First-principles data

r2SCAN+rVV10 predicts that AgZr4Se8 in R-3m (remark: metallic, and in good metals electrons carry most of the heat) has a bulk/shear modulus ratio of 2.21, a speed of longitudinal sound waves of 3.48 km/s, a sound velocity vT (shear mode) of 1.85 km/s, a vm of 2.06 km/s, a T_Debye of 209 K and a κph,min of 0.46 W/m-K.

r²SCAN gives AgPdS4V2 in P-3m1 (remark: metallic, and in good metals electrons carry most of the heat) a bulk/shear modulus ratio of 1.90, a speed of longitudinal sound waves of 4.96 km/s, a sound velocity vT (shear mode) of 2.76 km/s, a vm of 3.07 km/s, a T_Debye of 358 K and a κph,min of 0.89 W/m-K.

r²SCAN predicts that Sc6Rh5Ag in Immm (remark: metallic, and in good metals electrons carry most of the heat) has a bulk/shear modulus ratio of 3.37, a speed of longitudinal sound waves of 5.14 km/s, a sound velocity vT (shear mode) of 2.37 km/s, a vm of 2.67 km/s, a T_Debye of 309 K and a κph,min of 0.83 W/m-K.

r2SCAN+U+rVV10 predicts that F6InSnV in P1 has a bulk/shear modulus ratio of 2.13, a speed of longitudinal sound waves of 2.99 km/s, a sound velocity vT (shear mode) of 1.61 km/s, a vm of 1.80 km/s, a T_Debye of 214 K and a κph,min of 0.55 W/m-K.